Simulation summary

## HfW2AlC2 [P63/mmc]
PET-OMat-S (machine-learned potential) results
G_H: 134.1 GPa
Young's modulus E in the Hill approximation: 336.5 GPa
elastic stiffness constant C11: 384.2 GPa
elastic stiffness constant C12: 143.7 GPa
elastic stiffness constant C13: 158.9 GPa
elastic stiffness constant C33: 364.4 GPa

## LaCoSiP [P4/nmm]
PET-OMat-S (machine-learned potential) results
G_H: 52.09 GPa
Young's modulus E in the Hill approximation: 131.7 GPa
elastic stiffness constant C11: 168.8 GPa
elastic stiffness constant C12: 72.56 GPa
elastic stiffness constant C13: 50.88 GPa
elastic stiffness constant C33: 154.5 GPa

## BCl3 [P6_3/m], external pressure of 8 GPa
LDA results
G_H: 28.75 GPa
Young's modulus E in the Hill approximation: 74.33 GPa
elastic stiffness constant C11: 123.2 GPa
elastic stiffness constant C12: 37.07 GPa
elastic stiffness constant C13: 32.83 GPa

## In5GaAs4Sb2 [Pmm2]
PET-MAD-S 1.6 (machine-learned potential) results
G_H: 25.08 GPa
Young's modulus E in the Hill approximation: 64.76 GPa
Poisson's ratio from the Hill-averaged bulk and shear moduli: 0.291
Vickers hardness predicted by an empirical model: 3.787 GPa
polycrystalline P-wave velocity: 3.909 km/s
speed of sound (shear waves, polycrystal): 2.122 km/s